DFT results

Crystal, Space group, System, Theory, Remark, Surface energy σ [J m⁻²]
Mg2GeSiO6(010), P2_1/c, 10.1 Å film, LDA, doubtful: it includes the strain energy of another functional's geometry, 1.8
BaMgZn2Ga2(11-20), P-3m1, 4.4 Å film, HSE06, doubtful: it includes the strain energy of another functional's geometry, 0.7
NiCd3(111), Pm-3m, 9.5 Å film, PBEsol, -, 0.7
RuPtAl4(11-20), R-3m, 4.1 Å film, AM05, doubtful: it includes the strain energy of another functional's geometry, 1.6
Ag2SnS2Se(100), Cmc2_1, 12.2 Å film, r²SCAN, -, 0.2
RbTlS, P3m1, "(11-20) surface, 10.7 Å film", MACE-MPA-0+D3(BJ) (machine-learned potential), -, 0.4
Zr4AuGaN2(11-20), P-6m2, 6.5 Å film, HSE06, doubtful: it includes the strain energy of another functional's geometry, 1.8
CsMoTeO6(11-20), P312, 8.0 Å film, r²SCAN, -, 0.3
Nb5In2(100), C2/m, 14.9 Å film, optB88-vdW, doubtful: it includes the strain energy of another functional's geometry, 2.0
RuRh4(001), I4/m, 5.7 Å film, LDA, doubtful: it includes the strain energy of another functional's geometry, 3.1
PbSnTe2(11-20), R-3m, 9.0 Å film, PBEsol, -, 0.3
CrRu3(0001), P6_3/mmc, 8.4 Å film, LDA, doubtful: it includes the strain energy of another functional's geometry, 2.9